V_O with NH added, near the amorphous SiO2/amorphous InGaZnO4 interface, a-InGaZnO4 side of interface 1, d = 6.4 Å by HISS (remark: one site in one model; shallow levels aren't counted; the passivant doesn't stay bonded at the defect; includes a wider rearrangement of the stack) => most stable defect charge state with the Fermi energy at the amorphous InGaZnO4 valence-band edge 4 e, equilibrium charge state at EF = EC in a-InGaZnO4 0.00 e
Ga vacancy near the a-Al2O3/a-InGaZnO4 heterojunction, a-InGaZnO4 side of interface 1, d = 0.4 Å by HSE06 (remark: one site in one model; shallow levels aren't counted; the defect moves or rebonds away from this site; includes a wider rearrangement of the stack) => most stable defect charge state with the Fermi energy at the amorphous InGaZnO4 valence-band edge 3 e, equilibrium charge state at EF = EC in a-InGaZnO4 -3 e